Calculated properties

| Compound | Symmetry | System | Theory | Remark | Result |
|---|---|---|---|---|---|
| ruthenium aluminide | Pm-3m | shear plane (123), shear direction [11-1], remaining stresses zero | r2SCAN | not checked against measurements; run without spin, though a magnetic state lies lower at the highest stress; approximate; only a few wavevectors were tested | true stress at the first instability (by a soft phonon) 18.1 GPa; engineering shear strain at the first instability 18.2 % |
| TiN | Fm-3m | under a constant hydrostatic pressure of 8 GPa, in shear on (110) along [1-10], other stresses relaxed, stress and strain counted from the hydrostatic state | r2SCAN | not checked against measurements; approximate; only a few wavevectors were tested | true stress at the first instability (by a soft phonon) 30.9 GPa; engineering shear strain at the first instability 13.4 % |
| cobalt disilicide | Fm-3m | fluorite-type structure, in uniaxial strain normal to (100), lateral lattice held | r2SCAN | not checked against measurements; run without spin, though a magnetic state lies lower at the highest stress; approximate; only a few wavevectors were tested | true stress at the first instability (by a soft phonon) 31.1 GPa; engineering tensile strain at the first instability 25.2 % |
| aluminum | Fm-3m | shear plane (001), shear direction [110], remaining stresses zero | r2SCAN | not checked against measurements; approximate; only a few wavevectors were tested | true stress at the first instability (by a soft phonon) 6.82 GPa; engineering shear strain at the first instability 20.3 % |
| iridium | Fm-3m | shear plane (110), shear direction [001], remaining stresses zero | r2SCAN | not checked against measurements; approximate; only a few wavevectors were tested | true stress at the first instability (by a soft phonon) 27.7 GPa; engineering shear strain at the first instability 10.8 % |
| tantalum metal | Im-3m | under hydrostatic tension | r2SCAN | not checked against measurements; approximate; only a few wavevectors were tested | true stress at the first instability (by a soft phonon) 26.2 GPa; engineering mean linear strain at the first instability 6.2 % |
| gold | Fm-3m | shear plane (001), shear direction [110], remaining stresses zero | r2SCAN | not checked against measurements; approximate; only a few wavevectors were tested | true stress at the first instability (an elastic one) 1.36 GPa; engineering shear strain at the first instability 7.1 % |
| MgO | Fm-3m | in tension along [110], other stresses relaxed | r2SCAN | not checked against measurements; approximate; only a few wavevectors were tested | true stress at the first instability (by a soft phonon) 30.6 GPa; engineering tensile strain at the first instability 15.3 % |
| molybdenum disilicide | I4/mmm | C11b structure, [100] tension at a constant hydrostatic pressure of 8 GPa, other stress components relaxed, stress and strain relative to the hydrostatic state | r2SCAN | not checked against measurements; approximate; only a few wavevectors were tested | true stress at the first instability (by a soft phonon) 42.6 GPa; engineering tensile strain at the first instability 14.7 % |